Formula; Symmetry; Functional; Result
ScBiRb₂Te₄; No. 10; r2SCAN+rVV10; "calculated minimum direct band gap 1.87 eV; calculated band gap with SOC 1.16 eV"
BiSc₅Sb₄; No. 71; r2SCAN+rVV10; "interband imaginary permittivity ε″ at 3 eV 15; interband imaginary permittivity ε″ at 5 eV 7.3"